First-principles data

crystal; space group; case; theory; remark; result
β-Si3N4(0001) with 6.0 F and 6.0 NH per nm²; -; "C atom (in C2H6Al; bonded to 3 H and Al; one of 2 alike) of reacted AlMe3 (split into C2H6AlF (with F from the slab, with no bond to the surface) and CH3 (on Si)), coverage 0.67 per nm²"; r²SCAN ΔSCF on r²SCAN+rVV10 geometries; "not checked against measurements; other products may be lower"; "C 1s core-electron binding energy shift (ΔCEBE) relative to C attached to 3 H and Al in an isolated Al(CH3)3 molecule -0.16 eV; initial-state shift ΔE_init(C 1s) relative to C bonded to 3 H and Al in a free AlMe3 molecule 0.66 eV; final-state (screening) part of the C 1s shift (relative to C bonded to 3 H and Al in gaseous AlMe3) -0.82 eV"
gas-phase reaction SiH3(NEt2) + HF → SiH2F(NEt2) + H2; -; -; CCSD(T)//PBE0-D3(BJ); -; ΔH(298 K) of reaction -146.4 kJ/mol
interstitial H near the interface of a-SiO2 on a-InGaZnO4 (interface model 2); -; 3.1 Å into the amorphous InGaZnO4 from interface 1, bonded to 1 O at charge +1, bonded to 1 Zn at charge -1, Fermi level at the VBM of amorphous InGaZnO4, against H2 molecules; r2SCAN; "one site in one model; its depth differs with its charge; not checked against measurements"; E_form(q = -1) 2.97 eV
gas-phase dissociative electron attachment e⁻ + PhCF3 → C7H4F3 (SMILES FC(F)(F)c1[c]cccc1) + H⁻; -; parent molecule: trifluoromethylbenzene; PBE0-D3(BJ)//ωB97X-D3(BJ); not checked against measurements; minimum energy thermochemically required for the reaction at 0 K 4.13 eV
gaseous RhOI2⁻; -; anion of: diiodooxorhodium; ωB97M-V//ωB97X-D3(BJ); -; spin multiplicity of the lowest electronic state 3
an O vacancy with added 2 H near the interface of amorphous Al2O3 on amorphous SiO2; -; 1.2 Å into the amorphous Al2O3 from interface 1; r2SCAN; "one site in one model; shallow levels aren't counted; the passivant doesn't stay bonded at the defect; a nearby site is lower; a lower state of another sort isn't counted; includes a wider rearrangement of the stack"; "stable charge state at the a-Al2O3 VBM 4 e; stable charge state at the CBM of amorphous Al2O3 0.00 e"
bare amorphous InGaZnO4 substrate; -; "surface Ga atom (bonded to 4 O, and to Cl of the adsorbate; 2.1 Å below the adsorbate-free surface's top heavy atom) beside intact adsorbed TiCl4, coverage 0.86 per nm²"; HSE06 ΔSCF on r²SCAN+rVV10 geometries; "its lab check passed, but had no case like this; one small patch, and a learned potential made the glass"; gallium 2p3/2 core-electron binding energy shift (ΔCEBE) from the same level in the substrate 0.62 eV
WC; P-6m2; Ni migration by the vacancy mechanism, on C's site, paired with a vacancy of C, rich limits set by the pure elements or spontaneous vacancies, ignoring other compounds; r2SCAN; "this method missed its lab check; diffusion in real samples may be far faster"; "Ea for diffusion, equilibrium cv, W-rich 4.62 eV; Ea for diffusion, equilibrium cv, C-rich 5.08 eV"
a-In-Ga-O (cation ratio In:Ga = 2:1); -; "O atom (bonded to 2 In and 1 Ga; 2.80 Å from the defect) at interstitial H (charge -1; as a hydroxyl; nearest metals Ga at 2.4 Å, In at 2.4 Å, Ga at 2.4 Å, In at 2.7 Å and Ga at 2.7 Å)"; HSE06 on r²SCAN geometries; "such values missed their lab check; a learned potential made the glass; the structure isn't a minimum in HSE06; metals trap two of the electrons, and in HSE06 such forms are almost never as stable as charge +1"; ¹⁷O quadrupolar coupling constant C_Q 3.82 MHz
one Mo atom on free-standing monolayer 1H-WSe2 with a vacancy of one W and three of its Se neighbours (cut from the upper face); -; -; r²SCAN+rVV10; "not checked against measurements; leaving the opening costs more"; through-sheet diffusion barrier from the deepest site 1.30 eV
HCl* + O* → OH* + Cl* on the mixed cobalt–silicon-terminated (110) surface of CoSi2; -; -; rev-vdW-DF2; -; "breaking Cl-H bond distance at the TS 1.44 Å; H-O bond length in the transition state (forming bond) 1.43 Å; magnitude of the TS imaginary frequency with the slab atoms held fixed 219 1/cm; q_Bader(ads) at the TS -1.54 e; ZPE difference between transition state and initial state -0.03 eV"
pristine Mo(110); -; "reaction Mo(NtBu)2(NMe2)2 → Mo(NtBu)2(NMe2)* + NMe2* (Mo(NtBu)2(NMe2)2 = bis(tert-butylimido)bis(dimethylamido)molybdenum) at a full inhibitor layer of ethanol (bound by EtOH → C2H5O* + ½ H2; 5.9 per nm²), 1.54 nm² cell, gas at 10 Pa"; transition-state theory on optB88-vdW//r²SCAN+rVV10; "not checked against measurements; an unconfirmed saddle; its electronic state is in doubt; the inhibitors move aside, over an unknown barrier; with estimated vibrations"; log k (base 10, k in s⁻¹) for the surface reaction from the adsorbed state at 250 °C -20.8
reaction Ta(N(CH3)2)3(NH2)* → Ta(N(CH3)2)3* + NH2* on N-terminated ε-TaN(10-11); -; -; RPBE//rev-vdW-DF2; this method puts whole depositions too far uphill; ΔrE for separately adsorbed species -0.78 eV
BH3 on Ru(0001); -; -; rev-vdW-DF2; this method missed its lab check; adsorption energy, with more negative values meaning stronger binding -3.00 eV
a (110) superlattice of rutile TiO2 and HfO2; -; 3 and 1 cation planes in turn, stress-free, space group Pm; PBEsol; "not checked against measurements; the rutile cell can't hold a distortion that may lower it"; "softest optical mode frequency at Γ (48 atoms per cell, LO-TO splitting not included) 43 1/cm; Gamma-point frequency of the top optical branch (48-atom cell, nonanalytic term omitted) 879 1/cm"
a-SiO2 slab with 4.1 surface OH per nm²; -; inhibitor layer of methanesulfonic acid (bound by MeSO3H + OH* → CH3SO3* + H2O), 1.45 nm² cell, 0.7 molecules per nm²; r²SCAN+rVV10; "one patch of a glass that a learned potential made; the slab has a lower form"; "E_HOMO − E_vac of the slab -7.89 eV; lowest unoccupied state of the slab, referenced to vacuum -1.53 eV"
the aqueous cleavage of the Si-Si bond of Si(SiH3)F2-SiH3 (a cluster model of silicon) by water (helped by ethylenediamine); -; 3 further explicit waters, etchant at 1 mol/L, associative path; r²SCAN-D4/SMD//B3LYP-D4; "this method missed its lab check; in ωB97M-V/SMD it lies below a neighboring minimum, so is no barrier from that side"; G(TS2) − G(separated reactants) for H transfer at 25 °C -25.9 kJ/mol
the reaction 7/6 [Al(N(CH3)2)3]2(g) + TiCl4(g) → TiAl(s) + 4/3 AlCl3(g) + 7/2 HN(CH3)2(g) + 7/2 CH3NCH2(g); -; -; r²SCAN+rVV10//rev-vdW-DF2; this method missed its lab check, putting depositions too far uphill; "ΔEel for the reaction 8.69 eV; reaction free energy at 200 °C with each gas at 1 bar 3.25 eV; reaction free energy at 300 °C with each gas at 1 bar 2.20 eV; reaction free energy at 400 °C with each gas at 1 bar 1.17 eV"
Cu native-oxide surrogate, Cu2O(100) with 5.6 bridging OH per square nanometer; -; "reaction O-[C4H12NSi]* + Ru(EtCp)2 → O-Ru(EtCp)* + [C4H12NSi]EtCp (Ru(EtCp)2 = bis(ethylcyclopentadienyl)ruthenium) at a full inhibitor layer of bis(dimethylamino)dimethylsilane (bound by SiMe2(NMe2)2 + H* → SiC4H12N* + C2H7N; 1.4 per nm²), less one molecule per cell,, 1.43 nm² cell"; r²SCAN+rVV10; "not checked against measurements; from a constrained structure, not a true saddle"; "ΔE‡ relative to the separated reactants 3.45 eV; Ea from the adsorbed state 4.73 eV"
first transition state in the aqueous cleavage of the Si-Cl bond of SiCl2(OH)-Cl by F⁻; -; "3 further explicit waters, etchant at 1 mol/L, associative path; at this point: Si-F forms"; ωB97M-V/SMD//B3LYP-D4; -; "Si-Cl WBO (bond to leaving group) 0.80; q_IAO(central Si) 1.40 e; leaving-chlorine IAO charge -0.39 e; bond order (Wiberg) of the nascent Si–F bond 0.14"
interstitial B at the Σ7 (321)[-111] symmetric tilt grain boundary in CsCl-type NiAl; -; one solute atom per 0.92 nm²; RPBE; not checked against measurements; Rice-Wang change in work of separation per solute atom, solute at its most stable site on either fracture surface (negative if embrittling) 0.46 eV
glassy Al2O3; -; reaction Al-O + NH3 → Al-NH2 + H-O of one molecule with one Al-O bond, at one 1.88 Å bond picked for a low transition state, with the attacked Al bonded to 5 O, and the leaving O to 3 Al at angles of 94° and 131° to the bond; PBE0-D3(BJ) on r²SCAN+rVV10 geometries; "barely checked against measurements; a learned potential made the glass; other bonds change too; probably about 0.2 eV too low, to judge by coupled cluster on molecules; the search is unsure in glasses with a metal; the attacked bond doesn't fully break"; saddle-point energy (isolated molecule + pristine glass taken as zero) 0.30 eV
loss of Cl⁻ from CHCl2I on gas-phase electron attachment to leave neutral CHClI; -; -; CCSD(T)//ωB97X-D3(BJ); not checked against measurements; minimum energy thermochemically required for the reaction at 0 K -0.42 eV
gas-phase dissociation AlMe3(NHMe2) → AlMe3 + HNMe2; -; -; PBE0-D3(BJ)//ωB97X-D3(BJ); not checked against measurements; ΔE_diss(0 K) 1.16 eV